Simulation summary

r2SCAN gives recoil-free γ-ray resonance absorption by iridium-193 in ScIrZn in Cmcm an iridium quadrupole splitting Δ of 2.91 mm/s, an electric field gradient V_zz at Ir of 17.6 ×10²¹ V/m² and an Ir quadrupolar asymmetry parameter η_Q of 0.66.
HSE06 + SOC gives p-type conduction in 10H-zinc sulphide in P6_3mc a S (600 K, doping 1e+18 cm⁻³) of 664 uV/K, a S (600 K, doping 1e+19 cm⁻³) of 466 uV/K and a S (600 K, doping 1e+20 cm⁻³) of 276 uV/K.
r²SCAN with HSE06 band edges gives a vanadium monovacancy in α-magnesium pyrovanadate in P2_1/c (crystallographic site 4e, x/a = 0.36, y/b = 0.74, z/c = 0.03) (remark: further charges may be stable) a number of unpaired spins in charge state +3 of 2.
r²SCAN + SOC gives Mn2FePt5 in Cmmm a Mn orbital moment for magnetization along the c axis of 0.024 μB, a Fe orbital moment for magnetization along the c axis of 0.074 μB, an orbital moment μ_L of Mn for b-axis magnetisation of 0.021 μB and an orbital moment μ_L of Fe for b-axis magnetisation of 0.070 μB.
r²SCAN+rVV10 gives Ba7LaRh3 in R3m a DOS(E_F) of 0.54 per eV per atom.
r2SCAN gives NiRhPdPt in I-4m2 an electric field gradient V_zz at Pd of 0.72 ×10²¹ V/m², an absolute value of the nuclear quadrupole coupling constant of palladium of 11.5 MHz, a highest Pd NQR frequency of 3.46 MHz, an electric field gradient V_zz at Pt of -0.71 ×10²¹ V/m² and a Pt quadrupolar asymmetry parameter η_Q of 0.00.
r²SCAN+rVV10 shifted to the HSE06 gap gives Cs2AgI5 in Fmmm an α_direct at λ = 589 nm of 36 per μm.
r2SCAN gives HfZr2IrAu2In3 in Amm2 an electric field gradient V_zz at Ir of -2.05 ×10²¹ V/m², an Ir quadrupolar asymmetry parameter η_Q of 0.51, an absolute value of the nuclear quadrupole coupling constant of iridium of 40.5 MHz and a highest Ir NQR frequency of 21.1 MHz.
r2SCAN gives MgAlON in Pca2_1 (remark: signs depend on the cell's orientation) a d31 (SHG) of -0.21 pm/V.
r²SCAN with HSE06 band edges predicts that manganese replacing germanium in cadmium germanium nitride in I-42d (reservoirs: phases into which the host would decompose) has a formation energy at the VBM for charge state +3 of -0.62 eV, a formation energy at the VBM for charge state +2 of -0.64 eV and a formation energy at the VBM for charge state +1 of -0.14 eV.
HSE06 gives F interstitial at the NiSi(010)/Si(001) interface (at a coverage of 1.69 × 10¹⁴ atoms cm⁻²) (remark: another sort of site lies lower; a lone dopant may differ; an idealized interface; the same calculation in r2SCAN failed its lab check) an energy of an interstitial in bulk Si relative to the main interface site of 1.31 eV, an energy of an interstitial at the interface relative to the main interface site of 0.00 eV, an energy difference ΔE for Si-site substitution in the first NiSi atomic layer, measured from the main interface site of -0.72 eV and an energy of an interstitial in bulk NiSi relative to the main interface site of 2.93 eV.
r²SCAN + SOC gives Ba3(BO3)P in P6_3/mmc a Seebeck coefficient S (undoped, DOS scattering, 900 K) of 172 uV/K.
r²SCAN+rVV10 predicts that CsAuSnS3 in C2/m has an electric field gradient V_zz at Au of -58.5 ×10²¹ V/m² and an Au quadrupolar asymmetry parameter η_Q of 0.07.
r2SCAN predicts that Ca2La3Mg2 in Cmmm has a magnetization M of 0.00 Bohr magnetons per atom.
r²SCAN + SOC gives Ti3Co2Zn3 in P-62m a Co orbital moment for magnetization along the c axis of 0.023 μB and a m_orb(Co) for M ∥ a of 0.027 μB.
r²SCAN with HSE06 band edges predicts that a copper self-interstitial in Y3CuO6 in P-1 (remark: further charges may be stable) has a number of unpaired spins in charge state +1 of 2.
r²SCAN + SOC predicts that MnAu4In in P4/mmm has a Mn orbital moment for magnetization along the c axis of 0.012 μB and a m_orb(Mn) for M ∥ a of 0.001 μB.
r2SCAN predicts that MoRuRhIr in Pmmm has an absolute value of the nuclear quadrupole coupling constant of iridium of 60.6 MHz and a highest Ir NQR frequency of 30.6 MHz.
HSE06 + SOC gives SrCaZnAsP in Cmc2_1 an intrinsic thermopower at 600 K of -293 uV/K.
r²SCAN + SOC predicts that Ti6FeGa2 in P-62m has a Fe orbital moment for magnetization along the c axis of 0.014 μB and a m_orb(Fe) for M ∥ a of 0.013 μB.
r2SCAN predicts that V4MnIr5 in P4/mmm has a magnetization M of 0.30 Bohr magnetons per atom.
r²SCAN + SOC predicts that RhPd15Cu4 in P4/mmm has a magnetocrystalline anisotropy K of -0.14 MJ/m³ and a magnetocrystalline energy of -0.25 meV per magnetic atom.
r2SCAN predicts that SrMg3Au3 in P63/m has an electric field gradient V_zz at Au of 28.8 ×10²¹ V/m², an Au quadrupolar asymmetry parameter η_Q of 0.22, an absolute value of the nuclear quadrupole coupling constant of gold of 381 MHz and a highest Au NQR frequency of 192 MHz.
r²SCAN+rVV10 gives Pnma MoGe2(101) on I41md NbAs(001) (remark: the work of separation and contact potential missed their lab checks) a work of separation of 2.50 J m-2 and a ΔΦ (film relative to the substrate) of 0.23 eV.
r²SCAN+rVV10 shifted to the HSE06 gap gives Rb2NpPuSe4 in P2/m an α_direct at λ = 589 nm of 13 per μm.
r²SCAN+rVV10 gives recoil-free γ-ray resonance absorption by gold-197 in Ba2AuAs3 in Fmmm a gold quadrupole splitting Δ of 3.73 mm/s, an electric field gradient V_zz at Au of 32.0 ×10²¹ V/m² and an Au quadrupolar asymmetry parameter η_Q of 0.79.
r²SCAN with HSE06 band edges predicts that manganese replacing hafnium in Hf3ZrO8 in P-1 (2i Wyckoff site with reduced coordinates (0.22, 0.21, 0.98)) (remark: further charges may be stable) has a (-/2-) thermodynamic transition level above the valence band edge of 3.10 eV and a (-/2-) thermodynamic transition level below the conduction band edge of 2.42 eV.
r2SCAN predicts that ZrTaIr2 in Amm2 has a Ta quadrupolar asymmetry parameter η_Q of 0.18.
r²SCAN+rVV10 predicts that MgHg2Se3 in Imm2 has an absolute value of the nuclear quadrupole coupling constant of mercury of 7.55 MHz and a highest Hg NQR frequency of 3.96 MHz.
r²SCAN with HSE06 band edges predicts that an oxygen self-interstitial in scheelite-type calcium molybdate (optimal growth conditions for forming the defect) (remark: further charges may be stable) has a formation energy at the VBM for charge state +2 of 1.14 eV.
r²SCAN with HSE06 band edges gives oxygen replacing nitrogen in Sr7GeN6 in Pbcn (8d (0.17, 0.09, 1.0), μ_i fixed by the compound's decomposition products) (remark: further charges may be stable) a formation energy ΔE_f with the Fermi level at the center of the bandgap of 0.00 eV.
r²SCAN + SOC gives Sr3GeO in Pnma (remark: The undoped crystal's own electrons and holes change the coefficient by 10 μV/K or more up to 10¹⁸ per cm³ at 600 K and up to 10¹⁹ at 900 K, and the second set's often at heavier doping and lower temperature too. Those values hang on the gap, and on giving electrons and holes the same relaxation time. r2SCAN usually makes a gap too narrow. HSE06 gives these bands a gap of 0.70 eV) an intrinsic thermopower at 900 K of -14 uV/K.